Simulation summary

Crystal	Case	Theory	Remark	Result
(0001) surface of β-Si₃N₄ with NH₂ and NH coverages of 6.0 and 6.0 nm⁻²	surface N atom (bonded to 2 H and Si, and to S of the adsorbate; donating an H bond to N; level with the adsorbate-free surface's top heavy atom) beside adsorbed atomic S, coverage 0.67 per nm²	HSE06 ΔSCF on r2SCAN+rVV10 geometries	its lab check passed, but had no case like this; at best metastable, as a reacted form is lower	core-level N 1s binding energy (from the vacuum level of the adsorbate-free surface, calibrated to one measured line) 404.04 eV; core-level N 1s binding-energy shift (relative to the substrate's own line) 3.60 eV
AlN(10-10), with one OH on each top Al and one H on each top N	surface N atom (bonded to H and 3 Al; donating an H bond to O; 1.7 Å below the surface's top heavy atom; one of 6 alike)	PBEsol ΔSCF on r2SCAN+rVV10 geometries	its lab check passed, but had no case like this; the surface is metastable, as it has a lower form	core-level N 1s binding energy (from the vacuum level, calibrated to one measured line) 402.85 eV; core-level N 1s binding-energy shift (relative to the substrate's own line) 0.98 eV
ruthenium (0001) bearing a complete H adlayer in the fcc positions	N atom (in C11H24N3Zr, which has no bond to the surface; bonded to 2 C and Zr; one of 2 alike) of reacted ZrCp(NMe2)3 (turned into C11H24N3Zr (with H from the slab, with no bond to the surface)), coverage 0.99 per nm²	PBEsol ΔSCF on r2SCAN+rVV10 geometries	its lab check passed, but had no case like this; other products may be lower; the hole is probably overscreened in this small cell; a charge-transfer final state, so the main line may lie higher	core-level N 1s binding energy (from the Fermi level, calibrated to one measured line) 399.31 eV
bare monoclinic HfO2(-111)	N atom (bonded to 2 C and Hf; one of 2 alike) of intact adsorbed Hf(NMe2)4, coverage 0.76 per nm²	r2SCAN ΔSCF on r2SCAN+rVV10 geometries	its lab check passed, but had no case like this	core-level N 1s binding energy (from the vacuum level of the adsorbate-free surface, calibrated to one measured line) 402.37 eV